First-principles data

[HSE06] HfTiN₂Se in C2/m (remark: doubtful): calculated band-gap energy = 0.37 eV
[HSE12s] Rh2NiZn3 in P-3m1, (10-10) surface, 10.8 Å film: calculated band-gap energy = 0.00 eV
[r2SCAN] Ti3Ru4Al in I4/mmm, (100) surface, 4.3 Å film: calculated band-gap energy = 0.00 eV
[LDA] GeSbTe₃ in C2/m: calculated band-gap energy = 0.00 eV
[PBEsol] SrYPt2P2 in P-3m1, (11-20) surface, 4.1 Å film: calculated band-gap energy = 0.00 eV
[HSE06] SrPdNiGa₅ in Imm2: calculated band-gap energy = 0.00 eV
[HISS] InAlS₃ in Cmc2₁, two-dimensional crystal, 3 layers: calculated band-gap energy = 3.72 eV
[LDA+U] uranium(IV) oxysulfide in P4/nmm (remark: doubtful: so small a gap may close between the k-points): calculated band-gap energy = 0.02 eV
[HSE06] Zr₂PdPtIn₄ in P4/mmm: calculated band-gap energy = 0.00 eV
[TM] BaLaPd₂P₂ in P3̄m1: calculated band-gap energy = 0.00 eV
[HSE06] Sc2RhPd in P4/mmm, (110) surface, 11.3 Å film: calculated band-gap energy = 0.00 eV
[PBEsol] Ca₄Ir₄Ru₃Au in P2/m: calculated band-gap energy = 0.00 eV